MgHg3S4 (R3m) (+4.5% biaxial strain in the (11-20) plane) was studied in SevenNet-0 (machine-learned potential), where its total energy per atom referenced to zero strain equals 23.66 meV/atom and its direction-averaged in-plane stress σ_ip (positive for tension) equals 3.307 GPa.